| Crystal | System | Method | Remark | Energy change on incorporation (negative if favorable) [eV] |
|---|---|---|---|---|
| clean AlN(11-20) surface | reaction In (adatom) + Al (top layer) → In (top layer) + Al (adatom) (incorporation of an adatom), surface supercell of 1.07 nm² | RPBE//r2SCAN+rVV10 | not checked against measurements | 2.73 |